Simulation summary

hybrid DFT (HSE06) gives YMn2B2 [I4/mmm] a net spin moment of 0.93 μB per atom.

DFT (r2SCAN) predicts that Hf_Nb (site 2 of 4) in Nb₄MoCN₄ [P3m1, #156] (1 out of 16) has a lattice parameter along the a axis of 2.951 angstrom, a lattice parameter c of 14.35 angstrom, a ⟨dNN⟩ (dopant site, 6-fold coordination) of 2.251 angstrom and a ΔV/V (per-atom volumes) of 0.399 %.